{"compound": "monoclinic GePSe3", "space_group": "P21/c", "method": "PBE", "mean distance between the germanium site and the 5 closest atoms [Å]": 2.913}